HSE06 (relaxed in HSE06) + transition-state theory with r2SCAN prefactors predicts that vacant O site in amorphous In–Ga–Zn oxide (In:Ga:Zn = 1:1:4) (sample average) (remark: a learned potential made the glass; not checked against measurements) has a log10 of the defect diffusion coefficient in cm²/s for charge state +2 at 100 °C of -21.7, a log10 of the defect diffusion coefficient in cm²/s for charge state +2 at 200 °C of -17.3, a log10 of the defect diffusion coefficient in cm²/s for charge state +2 at 300 °C of -14.5 and a log10 of the defect diffusion coefficient in cm²/s for charge state +2 at 400 °C of -12.5.
scalar-relativistic r2SCAN gives a pair of neutral Ne and Hg atoms in vacuum (lowest-energy state found, separate α and β spatial orbitals) a ⟨S²⟩ value at R = 2 Å of 0.00, a ⟨S²⟩ value at R = 2.2 Å of 0.00, a ⟨S²⟩ value at R = 2.4 Å of 0.00, a ⟨S²⟩ value at R = 2.6 Å of 0.00, a ⟨S²⟩ value at R = 2.8 Å of 0.00 and a ⟨S²⟩ value at R = 3 Å of 0.00.
DFT (r2SCAN) gives oxygen vacancy in low-density amorphous InGaZnO4 (4.75 g/cm³) (N = 168 atoms, sample 6, EF − E_CBM = 0, with respect to ½O2) (remark: a learned potential made the glass; not checked against measurements) a formation energy E^f[X^q] of the lowest-energy site, q = +2 of 2.57 eV and a formation energy E^f[X^q] of the lowest-energy site, q = 0 of 2.61 eV.
r2SCAN+rVV10 predicts that the reaction PH2C(CH3)3(g) → PHC(CH3)3* + H* (dissociative adsorption) at the two atoms of one dimer (bare Si and bare Si) on adsorbate-free Si(001)-(2×1) (periodic surface cell, 2.36 nm²) has a P-Si bond length of the newly formed bond in the product of 2.26 Å and a H-Si bond length of the newly formed bond in the product of 1.49 Å.
detailed balance with unit sticking on rev-vdW-DF2 predicts that H2 adsorbed on Si-terminated HfSi(210) (axes b < c < a) (remark: this method missed its lab check on binding energies) has a log10 of the desorption rate constant in s⁻¹ at 200 °C of 11.0, a log10 of the desorption rate constant in s⁻¹ at 300 °C of 11.6 and a log10 of the desorption rate constant in s⁻¹ at 400 °C of 11.9.
DFT-PBEsol predicts that the band of the O-H stretch of OH bonded to Hf (the 3rd highest in wavenumber of 3 such; one mode per cell) at the reacting site before the step Hf-O-H* + SiH3(NiPr2) → Hf-O-SiH3* + HNiPr2 (earlier: HfCl4 binds at O-H and loses Cl as HCl, then H2O replaces the grafted group's Cl with OH, releasing HCl (three times)) on α-cristobalite SiO2(101) surface with 4.9 single silanol groups per nm² (supercell cross-section 1.6 nm²) (remark: such values missed their lab check in r2SCAN+rVV10) has a harmonic vibrational frequency of 3709 cm⁻¹.
rev-vdW-DF2//r2SCAN+rVV10 gives the reaction O-H* + HfCl4 → O-HfCl3* + HCl at a full inhibitor layer of butylamine (bound by BuNH2 + OH* → C4H10N* + H2O; 4.2 per nm²) on amorphous HfO2 with 6.7 OH/nm² (simulation cell cross-section 1.19 nm²) (remark: not checked against measurements; one patch of a glass that a learned potential made) a reaction energy between isolated reactants and isolated products of -0.18 eV.
DFT (r2SCAN) gives an O atom (bonded to 1 Ga and 2 Zn; 3.16 Å from the defect) at interstitial H (charge -1; as a hydroxyl; nearest metals Zn at 2.5 Å, Zn at 2.6 Å, Ga at 2.9 Å, In at 3.4 Å and Ga at 3.5 Å) in amorphous In-Ga-Zn oxide (In:Ga:Zn = 1:1:2) (remark: such values missed their lab check; a learned potential made the glass; metals trap two of the electrons, and in HSE06 such forms are almost never as stable as charge +1; the sign means little, as η is near 1) a ¹⁷O C_Q of -4.40 MHz and an EFG tensor asymmetry of 0.99.
rev-vdW-DF2 gives Al(C2H5)3(ads) on θ-CuAl2(001) (Al-term., 6.2 C2H5/nm² preadsorbed) (cell cross-section 1.46 nm^2) (remark: a rough estimate, and no saddle; the path's top lies elsewhere) an energy barrier for the molecule to penetrate the adlayer, relative to the gas phase of 1.09 eV.
r2SCAN+rVV10 on rev-vdW-DF2 geometries gives an ordered monolayer of the carboxylic acid C3H6O2 (R-COOH → RCOO* + ½ H2, R = ethyl) on W(110) (clean surface) (remark: not checked against measurements; a small difference, which magnifies errors) a ΔE_rxn per additional molecule for a coverage change from 4.04 to 4.72 nm⁻² (exothermic if negative) of -2.8 eV.
rev-vdW-DF2 predicts that the band of the C-H stretch of CH bonded to two C and Hf (the lower in wavenumber of 2 such; one mode per cell) at the reacting site after the step O-H* + Hf(MeCp)2Me(OMe) → O-Hf(MeCp)2(OMe)* + CH4 on (0001)-oriented α-Al2O3 with a hydroxylated surface (15.3 bridging OH sites/nm²) (supercell cross-section 1.4 nm²) (remark: such values missed their lab check in r2SCAN+rVV10; the product may have lower forms) has a harmonic vibrational frequency of 3043 cm⁻¹.
scalar-relativistic CCSD(T) predicts that an isolated pair of neutral Ag and I atoms (lowest electronic state found, relative to the separate atoms) (remark: not checked against measurements) has an energy relative to the separated atoms at R = 1 Å of 284.7 eV, an energy relative to the separated atoms at R = 1.1 Å of 179.7 eV, an energy relative to the separated atoms at R = 1.2 Å of 113.6 eV, an energy relative to the separated atoms at R = 1.3 Å of 72.21 eV, an energy relative to the separated atoms at R = 1.4 Å of 45.95 eV and an energy relative to the separated atoms at R = 1.5 Å of 29.05 eV.
rev-vdW-DF2 predicts that the reaction Ir(MeCp)(chd)(g) + 63/2 N2O(g) → Ir(s) + 12 CO2(g) + 63/2 N2(g) + 15/2 H2O(g) (chd: 1,3-cyclohexadiene) (remark: this method missed its lab check, putting depositions too far uphill) has an electronic energy of reaction of -74.89 eV, a Gibbs reaction energy at 200 °C, all gases at 1 bar each of -89.63 eV, a Gibbs reaction energy at 300 °C, all gases at 1 bar each of -92.41 eV and a Gibbs reaction energy at 400 °C, all gases at 1 bar each of -95.25 eV.
rev-vdW-DF2 gives the reaction Mo(N(CH3)2)4* + O* → Mo(CH3NCH2)(N(CH3)2)3* + OH* on Mo(110) precovered with 9.1 O per nm² (cell cross-section 1.75 nm^2) a C-H bond length in the transition state (breaking bond) of 1.43 Å, a H-O separation at the saddle point for the nascent bond of 1.21 Å, an abs(ν_imag) at the TS, rigid slab of 1240 cm⁻¹, a q_Bader(ads) at the TS of -0.98 e and a zero-point energy correction to the forward activation energy of -0.12 eV.
rev-vdW-DF2 gives Al-for-Hf substitution in a freestanding 1T-phase HfS2 monolayer a preferred charge state when the Fermi level lies at the middle of the band gap of -1 e.
DFT (r2SCAN) predicts that slip by 1/6[11-2] on (111) in GaAs in F-43m (in the glide set, beside an intrinsic fault, as in twinning) has a magnitude of the slip vector of 2.314 Å.
r2SCAN+rVV10 predicts that the etch step (*Ge)(*Si)SiF2 → the surface without it + SiF2(g) (SiF2 leaving; once the site has reacted with 1 F2) on Si0.5Ge0.5(100)(2×1) with one F per dimer atom (Si centre initially coordinated by F at 1.59 and 1.59 Å, Si at 2.34 Å and Ge at 2.38 Å, 1.22 nm² supercell) (remark: one random arrangement of the alloy) has a ZPE correction to the reaction energy with products fully separated of -0.10 eV.
PBEsol ΔSCF on r2SCAN+rVV10 geometries predicts that an Al atom (bonded to O and 2 C, and to N of the surface) of intact adsorbed AlMe2(OiPr) on amorphous Si3N4 with NH2 and NH surface densities of 4.3 and 4.3 nm⁻², respectively (adsorbate coverage of 0.86 per nm²) (remark: its lab check passed, but had no case like this; one small patch, and a learned potential made the glass; the surface is metastable, as it has a lower form; its calibration, in a metal, may not carry over) has a BE(Al 2p3/2) relative to E_vac of the surface prior to adsorption (single-line experimental calibration) of 76.74 eV.
r2SCAN+rVV10//rev-vdW-DF2 predicts that SiCl4 on the Co/Si-terminated (100) surface of CoSi (remark: the same calculation in rev-vdW-DF2 missed its lab check; the slab's lower magnetic state isn't used) has an adsorption energy (negative values indicate binding) of -0.74 eV and a formation energy referenced to gas-phase HCl, SiH4 and H2 of -4.06 eV.
r2SCAN+rVV10 predicts that an antiparallel bilayer of SnSe2 with its upper layer shifted 5/12 of the cell's long diagonal from AbC CbA stacking (under a vertical pressure of 4 GPa, sites lettered from the bottom, anions in capitals, AbC AcB is at 1/3) (remark: not checked against measurements) has an enthalpy relative to the AbC AcB stacking configuration of 32.70 meV per unit cell, a vdW gap d_vdW (atomic plane to atomic plane) of 2.689 Å and a dipole potential step (upper vacuum relative to lower vacuum) of 42.6 mV.
RPBE//r2SCAN+rVV10 predicts that the reaction HCl(g) → HCl(surface, split or whole) on hydroxylated anatase TiO2(001) with 4.7 × 10¹⁴ terminal OH cm⁻² and 0.8 × 10¹⁴ adsorbed HCl cm⁻² (1.28 nm^2 surface supercell) (remark: not checked against measurements; a rebuilt layer, which a real surface needn't reach) has a mean energy change of the reaction on going from zero to this coverage of -0.31 eV.
DFT (r2SCAN) predicts that tetragonal (P42/nmc) ZrO2 with Ca on 3.12% of the cation sites and compensating vacancies on 1.56% of the O sites (clamped to the polar phase's (001) plane at 0% biaxial strain, in its own lowest orientation, one quasi-random Zr31CaO63 cell) (remark: the same calculation in r2SCAN+rVV10 missed its lab check) has a total energy relative to the ferroelectric orthorhombic (Pca2_1) film of 24.3 meV per formula unit.
LAK on r2SCAN geometries predicts that an O atom (neighbours Ga at 1.89 Å (which has 3 O), In at 2.21 Å (5 O), In at 2.29 Å (6 O), In at 2.37 Å (6 O); 2.66 Å from the defect) at an O vacancy (charge +1; the missing O was bonded to 3 In and 1 Ga; nearest metals Ga at 1.9 Å, In at 2.1 Å, In at 2.4 Å, In at 2.5 Å and In at 3.7 Å) in amorphous indium gallium oxide with an atomic In:Ga ratio of 3:1 (remark: not checked against measurements; a learned potential made the glass; this form is never the stable one in HSE06) has a ¹⁷O isotropic hyperfine coupling constant of -57.0 MHz, a principal ¹⁷O HFCC (smallest in magnitude) of -45.7 MHz, a principal value of A(¹⁷O) with the second-largest magnitude of -46.0 MHz and a principal ¹⁷O HFCC (largest in magnitude) of -79.2 MHz.
DFT (r2SCAN) gives interstitial H in amorphous In-Ga-Zn-O with an In:Ga:Zn atomic ratio of 2:1:1 (in charge state +1, bonded as H–O(Zn)2(Ga) with O–Zn 1.98, 2.03 Å and O–Ga 2.09 Å, next O 1.6 Å from H) (remark: a learned potential made the glass; this method's wavenumbers just missed their lab check) a calculated harmonic O-H stretch frequency of 3128 cm⁻¹, an O-H bond length of 0.995 Å and a QTAIM charge of H of 0.62 e.
PBEsol on HSE06 geometries predicts that the model's 15 Hf atoms bonded to seven O in the amorphous HfO2 in a stack of HfO2 on the In-terminated InAs(001) surface (remark: atoms' shifts narrowly missed their lab check; one small model of the interface; the frozen core made Hf's shifts 21% too large in test molecules) has an average initial-state Hf 4f core-level shift relative to the mean binding energy inside the amorphous HfO2 of 0.03 eV, a lowest initial-state shift ΔEB of the Hf 4f level relative to its mean in the interior of the amorphous HfO2 of -0.55 eV and a maximum initial-state Hf 4f core-level shift relative to the mean line inside the amorphous HfO2 of 0.63 eV.
PBE0-D3(BJ)/SMD//B3LYP-D4 predicts that the aqueous cleavage of the Si-O bond of Si(OH)3-OH by HF (3 further explicit waters, etchant at 1 mol/L, associative path) (remark: this method missed its lab check; in ωB97M-V/SMD it lies below a neighboring minimum, so is no barrier from that side) has a relative Gibbs energy of TS2 (hydrogen transfer, 25 °C, separated reactants as zero) of 28.2 kJ/mol.
rev-vdW-DF2 predicts that SiCl2SiCl3(ads) → SiCl3(ads) + SiCl2(ads) on PtSi(011) with Si termination, axes b < a < c (remark: this method missed its lab check; the saddle is mainly another motion than the bond's breaking; further bonds break past the saddle) has an activation barrier relative to the adsorbed reactant of 0.65 eV.
r2SCAN + SOC predicts that ZrOs in #221 (structure optimized with r2SCAN) has a product of bulk resistivity and electron mean free path, ρ₀λ, for constant mean free path of 21.3 ×10⁻¹⁶ Ω m².
B2GP-PLYP-D3(BJ)//ωB97X-D3(BJ) gives gaseous IrMeCl3 (name: trichloro(methyl)iridium) (remark: not checked against measurements; a ground state's spin is unsure) an AEA of 3.32 eV and an anion VDE of 3.55 eV.
PBE0-D3(BJ)//ωB97X-D3(BJ) predicts that gaseous AlCl(NH2)2 (name: diamidochloroaluminium) has a vertical ionization energy of 9.39 eV.
ωB97M-V//r2SCAN+rVV10 gives HF adsorbed on hydroxylated wurtzite ZnO(0001) with 5.6 bridging OH per nm² (not dissociated, surface concentration 0.92E14 cm-2) (remark: not checked against measurements; the slab has an unscreened polarization field; at best metastable, as a reacted form is lower in r2SCAN+rVV10) an E_ads (negative for stable adsorption) of -0.46 eV.
DD-RSH-CAM gives an Ag dopant on a Cd site (AgCd) in cubic CdS in #216 (remark: a charge may not be stable; a lower state may be missing; a further charge may be stable; this method missed its lab check) a max. stable charge state q of 1 e and a lowest thermodynamically stable charge state of -1 e.